Formula & Space group & System & Method & Remark & Result \\
\hline
Zr4Ta2NbVGe4 & C2/m & - & DFT-PBEsol & - & formation enthalpy -0.72 eV/atom \\
rock salt ThGe & - & Ga replacing Ge, on 1 of 16 sublattice sites & DFT-PBEsol & - & mean density of states in a window of roughly ±0.4 eV centred on E$_F$ 0.446 states/eV per atom \\
Sc3In5 & Cmmm & neutral In vacancy (site 3 of 3), 32-atom cell, In-rich & r2SCAN+SOC & doubtful: it includes the strain energy of another functional's geometry & formation energy E$_f$ 1.62 eV \\
Ca$_4$Mg$_4$SiGe$_3$ & I4mm & - & DFT-r2SCAN & - & mixing enthalpy with respect to P4/nmm CaMgGe and P4/nmm CaMgSi -0.031 meV atom⁻¹ \\
Ti$_5$Nb$_5$Mo$_2$ & C2/m & - & OFR2 & - & mean density of states in a window of roughly ±0.4 eV centred on E$_F$ 1.438 states/eV per atom \\
ZrTeSe$_4$ & C2/m & - & HSE06+D3 & - & mean interlayer spacing ⟨d⟩ 6.249 angstrom \\
ScTaRuIr & F$\bar{4}$3m & neutral vacancy on the Ta sublattice, simulation box of 32 atoms & r2SCAN+SOC & - & mean density of states in a window of roughly ±0.4 eV centred on E$_F$ 0.623 states/eV per atom \\
Y$_2$Ni$_2$Sn & - & (010) film, ~11 Å thick, outermost Ni replaced by Au & DFT-r2SCAN & - & mean density of states in a window of roughly ±0.2 eV centred on E$_F$ 0.737 states/eV per atom \\